Simulation summary

Task: estimate the r2SCAN+U result for V₂TiGaO₆ [R3, #146].
Answer: ΔHf -2.59 eV atom⁻¹

Q: What does r2SCAN+rVV10 give for C₉H₁₂INO₃ [P2₁, #4]?
A: The energy separation ΔE to the next valence band is 0.03 eV.

Task: estimate the DFT (r2SCAN) result for TiSc₃Ag₃Se₈ [R3̄m, #166].
Answer: ratio of bulk modulus to shear modulus 3.76, longitudinal sound velocity vL 3.82 km/s, vt 1.69 km/s, average speed of sound 1.91 km/s, Debye characteristic temperature 200 K and minimum lattice contribution to the thermal conductivity 0.50 W/(m·K)

Task: estimate the DFT (r2SCAN) result for Cd₂PdLi [Fm3̄m, #225].
Answer: real part of the dielectric function at 633 nm -15 and ε2 at 633 nm 3.3

Task: estimate the r2SCAN+rVV10 result for La8P3Se4F [R-3m].
Answer: width of the energy range where the principal components of Re ε differ in sign 0.00 eV and average interband ε₂ between 800 and 2500 nm 14

Q: What does DFT (r2SCAN) give for Mg3Au2Al [Ibam]?
A: The width of the energy range where the principal components of Re ε differ in sign is 0.00 eV and the average interband ε₂ between 800 and 2500 nm is 69.

Q: What does DFT (r2SCAN) give for BaPd6Sb4 [P-6m2]?
A: The 11 component of the elastic stiffness tensor in Voigt notation is 148 GPa, the 12 component of the elastic stiffness tensor in Voigt notation is 97.6 GPa, the 13 component of the elastic stiffness tensor in Voigt notation is 82.1 GPa, the 33 component of the elastic stiffness tensor in Voigt notation is 158 GPa and the 44 component of the elastic stiffness tensor in Voigt notation is 34.2 GPa.

Task: estimate the DFT (r2SCAN) result for ZnPt₃Sr₂ [P6₃/mmc, #194].
Answer: DOS at EF 0.45 per eV per atom

Task: estimate the DFT (r2SCAN) result for Ga₄Zn₃PdLa₂ [P4̄m2, #115].
Answer: 11 component of the elastic stiffness tensor in Voigt notation 141 GPa, 12 component of the elastic stiffness tensor in Voigt notation 39.5 GPa, 13 component of the elastic stiffness tensor in Voigt notation 71.2 GPa, 33 component of the elastic stiffness tensor in Voigt notation 124 GPa, 44 component of the elastic stiffness tensor in Voigt notation 48.3 GPa and 66 component of the elastic stiffness tensor in Voigt notation 39.5 GPa

Task: estimate the DFT (r2SCAN) result for SrMnIrAs2 [I-4m2].
Answer: magnitude of the Mn spin magnetic moment with spin-orbit coupling 3.54 Bohr magnetons

Task: estimate the DFT (r2SCAN) result for AlZn₁₅Ag₄ [P4/mmm, #123].
Answer: interband ε2 at 0.5 eV 116, interband ε2 at 0.75 eV 91, interband ε2 at 1 eV 70, interband ε2 at 1.25 eV 38, interband ε2 at 1.5 eV 23 and interband ε2 at 2 eV 12

Q: What does r2SCAN+U+rVV10 shifted to the HSE06 gap give for CrNa₂Br₄ [C2/m, #12]?
A: The refractive index at 589 nm in a direction 36° from the a axis is 1.72, the refractive index for 589 nm light polarised parallel to the b-axis is 1.78 and the principal index of refraction at λ = 589 nm with vibration direction 36° from c is 1.80.

Task: estimate the r2SCAN+U result for CaCoTeO6 [Cc].
Answer: 44 component of the elastic stiffness tensor in Voigt notation 49.6 GPa, 55 component of the elastic stiffness tensor in Voigt notation 48.6 GPa, 66 component of the elastic stiffness tensor in Voigt notation 80.2 GPa, 15 component of the elastic stiffness tensor in Voigt notation -14.6 GPa, 25 component of the elastic stiffness tensor in Voigt notation 14.2 GPa and 35 component of the elastic stiffness tensor in Voigt notation 0.7 GPa

Task: estimate the r2SCAN+U result for VAlZnO₄ [Imma, #74].
Answer: 44 component of the elastic stiffness tensor in Voigt notation 92.7 GPa, 55 component of the elastic stiffness tensor in Voigt notation 118 GPa and 66 component of the elastic stiffness tensor in Voigt notation 61.0 GPa

Q: What does DFT (r2SCAN) give for Sr2MnN3 [Cmce]?
A: The mean Bader effective charge QB of Sr is 1.49 e, the mean Bader effective charge QB of Mn is 1.52 e and the mean Bader effective charge QB of N is -1.50 e.

Task: estimate the r2SCAN+U+rVV10 result for TlCoBr4 [P-1].
Answer: calculated electronic band gap Eg with SOC included 0.00 eV